DFT results

Calculations on Tl on Si's site at the stacking fault (4,1) on (0001) in SiC (P63mc) (4H polytype, Zhdanov numbers counted towards the Si face, charge -1, relative to its hexagonal site in the bulk on the polar fault's lower-energy side) with HSE06 on r2SCAN geometries (VASP) (remark: not checked against measurements; uncertain by about 0.005 eV from the potential step across the fault) yield a segregation energy in a cubic-stacked layer 0.3 Å from the fault centre towards the cation face of 0.013 eV, a relative defect energy ΔE at a cubic (k) site 2.2 Å from the fault mid-plane towards the anion-polar face of 0.087 eV and an E_site at d = 2.8 Å from the fault center (cation-face side, hexagonal layer) of -0.075 eV.